Simulation summary

According to AM05, CdHgZn2S4 (Cm, #8) ((100) plane strained biaxially by -1%) has a conduction-band effective mass of 0.12 mₑ.
At the PBEsol level, YSc3O6 (R3, #146) (uniaxially strained by +2.4% along [0001]) shows a conduction-band effective mass of 1.54 mₑ.